DFT results

- 9R-BaMnO3: r2SCAN+U calculated density 6.15 g/cm3, formation energy with respect to competing phases -27 meV/atom [measured: BaMnO3 (β, hexagonal, P63/mmc): density 6.07 g/cm³ (pycnometry)]
- tetragonal Cr4Ni15Ga (P4/mmm, No. 123): r²SCAN calculated density 8.75 g/cm3, formation energy with respect to competing phases 17 meV/atom, cohesion energy 4.37 eV/atom, DOS(E_F) 1.01 per eV per atom
- cubic Y3MgO (Pm-3m, No. 221): r2SCAN+rVV10 calculated density 4.55 g/cm3, formation energy with respect to competing phases 16 meV/atom, cohesion energy 4.87 eV/atom, DOS(E_F) 0.45 per eV per atom
- hexagonal YMnO3 (P6_3cm, No. 185): r²SCAN calculated density 5.16 g/cm3, formation energy with respect to competing phases -28 meV/atom, cohesion energy 6.21 eV/atom [measured: density 5.14 g/cm³ (hexagonal, single crystal)]
- tetragonal NdAu2Ge2 (I4/mmm, No. 139): r²SCAN calculated density 11.14 g/cm3, formation energy with respect to competing phases 10 meV/atom, DOS(E_F) 0.25 per eV per atom
- orthorhombic ZnGaAsS (Pmn2_1, No. 31): r²SCAN calculated density 4.74 g/cm3, formation energy with respect to competing phases 38 meV/atom, cohesion energy 3.20 eV/atom
- orthorhombic Sr5Ge2N6 (P2_12_12_1, No. 19): r²SCAN calculated density 4.93 g/cm3, formation energy with respect to competing phases 16 meV/atom, cohesion energy 4.29 eV/atom
- rhombohedral Fe2Co2Al7 (R-3m, No. 166): r²SCAN calculated density 4.24 g/cm3, formation energy with respect to competing phases 229 meV/atom, cohesion energy 4.12 eV/atom, DOS(E_F) 0.50 per eV per atom
- LiNbO3-type ZnGeO3 (R3c): r²SCAN calculated density 6.48 g/cm3, formation energy with respect to competing phases 81 meV/atom, cohesion energy 4.43 eV/atom
- monoclinic Ag2HgSnTe2Se2 (C2, No. 5): r2SCAN+rVV10 calculated density 6.53 g/cm3, formation energy with respect to competing phases 39 meV/atom, cohesion energy 2.82 eV/atom
- RbNa8Ag4 (I4/mmm): r²SCAN calculated density 3.22 g/cm3, formation energy with respect to competing phases 67 meV/atom, cohesion energy 1.57 eV/atom, DOS(E_F) 0.34 per eV per atom
- UV2O6 (P-31m): r2SCANh calculated density 7.06 g/cm3, formation energy with respect to competing phases 6 meV/atom